crystal; method; remark; result
a single Ta adatom on Cu(111); r²SCAN+rVV10; this method missed its lab check on barriers; hopping diffusion barrier in the easiest direction 0.027 eV
a single Ti adatom on monolayer 1T-HfS2; rev-vdW-DF2; the same calculation in r2SCAN+rVV10 missed its lab check on barriers; hopping diffusion barrier in the easiest direction 1.152 eV
a single Cu adatom on two layers of pseudomorphic Mo on Ta(110); PBEsol; "not checked against measurements; the added element's arrangement is assumed"; hopping diffusion barrier in the easiest direction 0.327 eV
a single Ag adatom on bare TiN(100); r²SCAN+rVV10; "this method missed its lab check on barriers; the program warned about an electronic state"; hopping diffusion barrier in the easiest direction 0.037 eV
isolated Pd atom on a single MoS2 layer; rev-vdW-DF2; the same calculation in r2SCAN+rVV10 missed its lab check on barriers; hopping diffusion barrier in the easiest direction 0.387 eV
isolated Al adatom on Al(111) with 0.25 ML of Zn substituted into the surface layer; RPBE; "not checked against measurements; a lower route may have been missed; the added element's arrangement is assumed"; "hopping diffusion barrier in the easiest direction 0.164 eV; barrier for exchange with a surface atom 0.213 eV"
isolated W adatom on W(110) with 0.25 ML of Ti substituted into the surface layer; RPBE; "not checked against measurements; the added element's arrangement is assumed"; hopping diffusion barrier in the easiest direction 1.561 eV
isolated Rh adatom on Rh(111) with 0.25 ML of Co substituted into the surface layer; r²SCAN+rVV10; "not checked against measurements; the added element's arrangement is assumed"; hopping diffusion barrier in the easiest direction 0.473 eV
Al adatom on Al(1 ML)/Ru(0001), pseudomorphic; PBEsol; "not checked against measurements; the added element's arrangement is assumed"; hopping diffusion barrier in the easiest direction 0.211 eV
single Cu adatom on the Co(0001) surface whose outermost layer is one-quarter Ru; r²SCAN+rVV10; "not checked against measurements; the added element's arrangement is assumed"; hopping diffusion barrier in the easiest direction 0.198 eV
one Co adatom on the Mo(110) surface biaxially compressed by 1.5%; RPBE; "not checked against measurements; functionals disagree on its spin"; hopping diffusion barrier in the easiest direction 0.447 eV
a single Al adatom on Si(111), with one Cl on each top Si atom; rev-vdW-DF2; the same calculation in r2SCAN+rVV10 missed its lab check on barriers; hopping diffusion barrier in the easiest direction 0.134 eV